With PBEsol with a finer k-mesh on r2SCAN+rVV10 geometries, we obtain for a wurtzite Al₀.₆₇Sc₀.₃₃N(0001) film sandwiched between two W(110) electrodes under short-circuit boundary conditions (8 cation planes thick, ordered alloy with zigzag chains of the rarer cation, bcc W strained to fit the film, abrupt single-domain model, polarized from bottom to top, with one N moved from the film's outermost layer into the electrode at the bottom interface, one per 83 Å², neutral cell) (remark: not checked against measurements) an energy to move that N into the electrode of 1.67 eV.